[r2SCAN+rVV10] Na2CdSn [P63/mmc]: localized surface plasmon resonance quality factor −ε_1/ε_2 at 1550 nm = 0.00, R(1550 nm) = 37 %, daylight transmittance at a film thickness of 10 nm = 16 %, ΔR between polarizations at 1550 nm = 14 points